Calculated properties

Formula	Case	Functional	Remark	Result
RuCpEt(CO)2 adsorbed on amorphous SiO2 with 4.1 OH per nm²	coverage 0.69 per nm², intact	r2SCAN+rVV10	one small patch, and a learned potential made the glass; the surface is metastable, as it has a lower form	min. d(H···O), H-bond with surface O-H as the donor 1.80 Å; maximum change in Ru–C bond length upon adsorption -0.030 Å; maximum change in C–O bond length upon adsorption 0.013 Å
Al(CH3)3* dissociation to Al(CH3)2* + CH3* on Ni-precovered NiAl(110) (Al/Ni termination, 22.4 Ni adatoms nm⁻²)	0.94 nm² cell	rev-vdW-DF2	the surface itself rearranges	r(Al···C) of the scissile bond in the transition structure 2.69 Å; ν_imag of the transition state (magnitude, slab frozen) 52 1/cm; total net Bader charge of the adsorbed species in the TS geometry 0.58 e; ZPE correction to Ea,fwd -0.02 eV
the first transition state in the aqueous oxidation of the Ge-Si bond of GeH2(OH)-SiH3 (a cluster model of SiGe) by HO2⁻	3 further explicit waters, etchant at 1 mol/L, multistep oxidation; at this point: Si-O forms and H transfer	B3LYP-D4/C-PCM	-	d(Ge–Si) for the bond to the leaving group 2.391 Å; imaginary frequency magnitude 512 1/cm
the W vacancy on Si-terminated W5Si3-type W5Si3(100)	ideal cut, lowest-energy termination	PBEsol	the same calculation in r2SCAN missed its lab check on pure metals' adatoms; may not be converged with the cell's size	hopping barrier along [001] 1.58 eV; total activation energy of diffusion (E_form + E_mig) in the [001] direction, stoichiometric crystal at 300 °C 2.24 eV
cluster of 3 Ir atoms on the bare IrO2(110) surface	lowest form found, unreacted with the surface	r2SCAN+rVV10	this method missed its lab check; the thin slab distorts	energy per atom above the bulk-metal reference 2.00 eV; Eb/n relative to isolated gas-phase atoms (positive = bound) 5.57 eV
c-silicon	N-F pair (N_Si–F_i), charge 0, C1 but nearly Cs symmetry, local vibrational mode: the 2nd highest of 3	r2SCAN	-	harmonic vibrational frequency 689 1/cm; harmonic wavenumber for a supercell of 64 lattice sites with single-k-point sampling 678 1/cm; localised-mode wavenumber in the harmonic approximation for ¹⁵N rather than ¹⁴N on the defect's N site 671 1/cm
gas-phase reaction Si(CH3)3(NHSi(CH3)3) + Si(NH2)(OSiH3)3 → Si(CH3)3(NHSi(OSiH3)3) + Si(CH3)3(NH2)	second reactant: a molecular model of an amino group on oxide; surface modeled: silicon oxynitride	ωB97M-V//ωB97X-D3(BJ)	not checked against measurements	298 K activation enthalpy for the singlet channel measured from the separated-reactant asymptote 127.4 kJ mol⁻¹
the reaction CNC(CH2)NC* → CH2CNC* + CN* on Ru(0001)	-	optB88-vdW//rev-vdW-DF2	not checked against measurements	ΔE of reaction with adsorbates at infinite separation 0.14 eV